Computed values

crystal & symmetry & system & functional & remark & log10 of the oxygen solubility (atoms per host atom) at 100 °C & log10 of the oxygen solubility (atoms per host atom) at 400 °C & log10 of the oxygen solubility (atoms per host atom) at 800 °C \\
\hline
rhenium (Re) & P63/mmc, #194 & O at a vacancy trap site, equilibrium vacancies, 1 bar H2O + 1 bar H2, compound formation excluded & r²SCAN+rVV10 on rescaled r²SCAN geometries & not checked against measurements & -48.4 & -27.7 & -17.9 \\
TaSi2 & P6222 & interstitial O, under 1 bar of O2, if no compound forms & r²SCAN & not checked against measurements & -4.0 & -4.3 & -4.3 \\